Simulation summary

NiAs-type CrSb in #194 | DFT-PBEsol | net spin moment 1.3 μ_B/atom
ordered W0.25Mo0.75S3 in #6 | r²SCAN+rVV10 | electron band mass 2.32 m₀